Computed values

compound  system  functional  remark  Si–H distance in the transition state, breaking bond [angstrom]  magnitude of the TS imaginary frequency with the slab atoms held fixed [cm-1]  net adsorbate charge at the transition state from Bader analysis [e]  zero-point energy correction to the forward activation energy [eV]
decomposition of SiH₃Cl* to SiH₂Cl* + H* on Co/Si-terminated CoSi(100) preloaded with 1.9 (EtCp)/nm²  A = 1.56 nm²  rev-vdW-DF2  -  2.60  460  -0.38  -0.07
the reaction SiH2Cl2* → SiHCl2* + H* on Si-terminated Mo3Si(110) precovered with 17.0 O per nm²  1.35 nm² cell  rev-vdW-DF2  the layer has a lower arrangement that the search missed; the barrier may be too high, as the path starts above the reactants' lowest state; the surface itself rearranges; counts from the reactant's rearranged layer; the top may be too high, as its layer is in a higher form than the reactant's; the search may have missed a lower arrangement of the layer; may include a further rebuilding of the surface  1.83  335  -0.14  -0.05